First-principles data

Cs2Sr3Cl8 (C2/m) by r2SCAN+rVV10 => density ρ 2.67 g/cm³, signed distance to the hull of all other phases (positive above) 80 meV per atom, atomisation energy per atom 4.07 eV atom⁻¹
Zn₁₆AsSe₁₅ (Cm) by r2SCANh => density ρ 5.26 g/cm³
Dy₂CuAl₃ (R-3m) by r2SCAN meta-GGA => density ρ 6.83 g/cm³, signed distance to the hull of all other phases (positive above) 25 meV per atom, DOS(E_F) 0.56 per eV per atom
TiNb₂C₂ (R-3m) by r2SCAN+rVV10 => density ρ 6.87 g/cm³, signed distance to the hull of all other phases (positive above) -15 meV per atom, atomisation energy per atom 7.57 eV atom⁻¹, DOS(E_F) 0.23 per eV per atom
Cs₂Te₃ (Immm) by r2SCAN+rVV10 => density ρ 5.01 g/cm³, signed distance to the hull of all other phases (positive above) -17 meV per atom, atomisation energy per atom 2.72 eV atom⁻¹
titanium phosphide (Fm-3m) by r2SCAN meta-GGA => density ρ 4.23 g/cm³, atomisation energy per atom 5.25 eV atom⁻¹, DOS(E_F) 0.635 per eV per atom [experimental value: TiP (P63/mmc): density = 4.269 g/cm³ (X-ray)]
Ca8La8Mn7Fe8RhO48 (P1) by r2SCAN+U => density ρ 5.72 g/cm³, signed distance to the hull of all other phases (positive above) 6 meV per atom
Nb₄MoSn₂Si (I4/mcm) by r2SCAN meta-GGA => density ρ 8.58 g/cm³, signed distance to the hull of all other phases (positive above) 42 meV per atom, atomisation energy per atom 5.63 eV atom⁻¹, DOS(E_F) 0.65 per eV per atom
PtPb2 (I4/mcm) by r2SCAN+rVV10 => density ρ 14.43 g/cm³, atomisation energy per atom 4.28 eV atom⁻¹, DOS(E_F) 0.46 per eV per atom
2H-silver indium oxide (P6₃/mmc) by r2SCAN+rVV10 => density ρ 7.26 g/cm³, signed distance to the hull of all other phases (positive above) -22 meV per atom, atomisation energy per atom 4.15 eV atom⁻¹
BaTm2O4 (Cmcm) by r2SCAN meta-GGA => density ρ 8.46 g/cm³, signed distance to the hull of all other phases (positive above) 46 meV per atom
Ti₂NbSn (Fm-3m) by DFT (PBEsol) => density ρ 7.37 g/cm³, signed distance to the hull of all other phases (positive above) 65 meV per atom, DOS(E_F) 0.82 per eV per atom
Nd₂NI₃ (C2/m) by HSE06+D3 => density ρ 6.16 g/cm³, signed distance to the hull of all other phases (positive above) 29 meV per atom
Sn2Sb2Te5 (P-3m1) by DFT-LDA => density ρ 6.76 g/cm³, signed distance to the hull of all other phases (positive above) 1 meV per atom, DOS(E_F) 0.00 per eV per atom
NaBaNdWO₆ (F-43m) by r2SCAN meta-GGA => density ρ 6.35 g/cm³, signed distance to the hull of all other phases (positive above) 93 meV per atom
VSiO₃ (C2/c) by r2SCAN+U => density ρ 4.01 g/cm³, signed distance to the hull of all other phases (positive above) 19 meV per atom